r2SCAN run on tetragonal MnPt8 [I4/mmm, #139], (110) face finished: workfunction = 5.55 eV
r2SCAN run on tetragonal Zr2Co2Zn [P4/mbm, #127], (100) face finished: workfunction = 4.08 eV
r2SCAN+rVV10 run on tetragonal Hf3Ge [P42/n, #86], (201) face finished: workfunction = 3.73 eV
r2SCAN run on hexagonal Ti2AlO [P63/mmc, #194], (10-11) face finished: workfunction = 3.83 eV
r2SCAN+rVV10 run on hexagonal FGT (Fe3GeTe2) [P63/mmc, #194], (0001) face finished: workfunction = 4.63 eV
r2SCAN+rVV10 run on orthorhombic YIrGe [Pnma, #62], (201) face finished: workfunction = 3.62 eV
r2SCAN run on tetragonal HfVGe [I4/mmm, #139], (114) face finished: workfunction = 3.99 eV
r2SCAN run on Sc4Se3S2 [C2/m], (201) surface finished: workfunction = 3.77 eV
r2SCAN run on orthorhombic Y3Cu2 [Cmmm, #65], (041) face finished: workfunction = 3.24 eV
r2SCAN+rVV10 run on monoclinic Ba4Pt [P2/m, #10], (001) face finished: workfunction = 2.48 eV
r2SCAN run on orthorhombic Y2In [Pnma, #62], (110) face finished: workfunction = 3.29 eV
r2SCAN run on Nb4Ru [C2/m], (310) surface finished: workfunction = 4.02 eV